Calculated properties

r2SCAN meta-GGA run on orthorhombic SrYO(BO₃) (space group Pnma) finished: frequency of the highest phonon mode = 1347 cm⁻¹, highest zone-centre LO frequency = 1347 cm⁻¹, ⟨ωph⟩ = 431 cm⁻¹, Debye characteristic temperature from the first moment of the phonon spectrum = 827 K, largest gap in the phonon spectrum = 259 cm⁻¹, zero-point vibrational energy = 80.2 meV per atom
r²SCAN + SOC run on K3Si(NO3)F6 (space group P63/mmc), holes (remark: The holes are so heavy that they may hop rather than move in bands, which the calculation assumes) finished: peak relaxation-time-normalized power factor at 300 K = 6.4 ×10¹⁰ W/(m K² s), peak relaxation-time-normalized power factor at 600 K = 7.2 ×10¹⁰ W/(m K² s), peak relaxation-time-normalized power factor at 900 K = 6.1 ×10¹⁰ W/(m K² s)